[r²SCAN] orthorhombic Ca2Ag5Zn (Cmcm, #63): Im ε_inter at ħω = 0.5 eV = 104, Im ε_inter at ħω = 0.75 eV = 64, Im ε_inter at ħω = 1 eV = 41, Im ε_inter at ħω = 1.25 eV = 31, Im ε_inter at ħω = 1.5 eV = 20, Im ε_inter at ħω = 2 eV = 9.4
[r²SCAN+SOC] cubic Co2MnS4 (Fd-3m, #227): local orbital moment on Mn for spin quantisation along the a axis = 0.005 μ_B
[r²SCAN] orthorhombic TiGaAl (Cmcm, #63): average net Bader charge per Ti atom = 1.06 e, average net Bader charge per Ga atom = -0.94 e, average net Bader charge per Al atom = -0.12 e
[r²SCAN] monoclinic La2Zn3In2 (C2/m, #12): absolute value of eQV_zz/h at the indium nucleus = 272 MHz, highest nuclear quadrupole resonance frequency of indium = 44.3 MHz
[r²SCAN] Pd2ZrAl (P63/mmc): Pd 4d PDOS at EF (states/eV/Pd atom) = 0.16, Zr 4d PDOS at EF (states/eV/Zr atom) = 1.13, Al 3p PDOS at EF (states/eV/Al atom) = 0.85
[r²SCAN+rVV10] monoclinic C15H10O3 (Cc, #9): electron effective mass along a direction 13° from [100] = 4.1 mₑ, electron effective mass along the b axis = 11 mₑ, electron effective mass along a direction 13° from the reciprocal axis c* = 16 mₑ
[r²SCAN] tetragonal RbAu4In2 (I4/mcm, #140): Im ε_inter at ħω = 3 eV = 7.9, Im ε_inter at ħω = 5 eV = 3.7
[r²SCAN] monoclinic Mg2CuGe2 (C2/m, #12): volume per atom = 17.6 A^3/atom
[r²SCAN] rhombohedral Cu3Se8 (R-3, #148): unscreened Drude plasma energy = 3.57 eV, smallest principal value of unscreened ħω_p = 3.46 eV, lowest plasmon energy = 19.80 eV, αs (opaque sample) = 54 %, luminous transmittance T_lum for a 10 nm thin film = 56 %, hyperbolic bandwidth = 0.00 eV
[r²SCAN] rhombohedral BaAu5 (R32, #155): E_form = -0.28 eV atom⁻¹
[r²SCAN+SOC] LiBaScBr6 (P-31c): VB spin splitting = 0.00 meV, k-linear spin-splitting coefficient of the valence band = 0.00 eV Å, spin splitting of the conduction band = 0.00 meV, conduction-band spin-splitting coefficient α = 0.00 eV Å
[r²SCAN+rVV10] rhombohedral Cs3Tl3CdCl8 (R-3m, #166): Cs 5p electron count per atom (filled states) = 6.0, Cs 5p-band center vs. VBM (occupied states) = -6.80 eV, Tl 6s electron count per atom (filled states) = 1.9, Tl 6s-band center vs. VBM (occupied states) = -3.03 eV, Tl 6p electron count per atom (filled states) = 0.7, Cd 4d electron count per atom (filled states) = 10
[r²SCAN+rVV10] C8H13ClN2O4Pd (P21/m): ⟨V_Bader⟩(N) = 18.2 Å^3, ⟨V_Bader⟩(H) = 6.2 Å^3, ⟨V_Bader⟩(Pd) = 21.5 Å^3, ⟨V_Bader⟩(C) = 10.3 Å^3, ⟨V_Bader⟩(O) = 17.1 Å^3, ⟨V_Bader⟩(Cl) = 5.4 Å^3
[r²SCAN+rVV10] tetragonal Ba2OTe (P4/nmm, #129): electron effective mass in the ab plane = 0.30 mₑ, electron effective mass me* along the c direction = 0.99 mₑ
[r²SCAN] cubic NbCoRuAl (F-43m, #216), 99Ru Mössbauer spectroscopy: chemical isomer shift of Ru relative to ruthenium metal = -0.04 mm/s, e²qQ for Ru = -0.04 mm/s, zz component of the Ru electric-field-gradient tensor in its principal axis system = -0.56 ×10²¹ V/m², asymmetry parameter η of the Ru EFG tensor = 0.00
[r²SCAN+rVV10] cubic Ba2HfZrS6 (Fm-3m, #225): compression modulus = 82 GPa